Computed values

formula & theory & activation barrier relative to the adsorbed reactant [eV] \\
\hline
the reaction CCHCCH(O)CH2CH2CC* → CCCH2CH2CH(C)O* + CHC* on Ir(100) & RPBE//rev-vdW-DF2 & 1.43 \\